First-principles data

formula & space group & case & functional & result \\
\hline
orthorhombic Cs2KAlAs2 & Ibam, orthorhombic & - & r2SCAN+rVV10 & hull distance 0.0 meV/atom; cohesive energy 2.76 eV/atom; ρ_calc 3.97 g/cm^3 \\
triclinic PtAg2Au2 & P-1, triclinic & - & r²SCAN & mean Bader charge on platinum atoms -0.26 e; mean Bader charge on silver atoms 0.25 e; mean Bader charge on gold atoms -0.12 e \\
trigonal SrCoAsO6 & P312, trigonal & - & r2SCAN+U & calculated band gap 0.98 eV \\
orthorhombic BaSrSnSe4 & Ama2, orthorhombic & 119Sn Mössbauer resonance & r2SCAN+rVV10 & isomer shift (IS) at the Sn site relative to CaSnO3 or SnO2 1.52 mm/s; quadrupole splitting (QS) at the Sn site -0.27 mm/s; Sn-site V_zz 3.02 ×10²¹ V/m²; (V_xx − V_yy)/V_zz at the Sn site 0.71 \\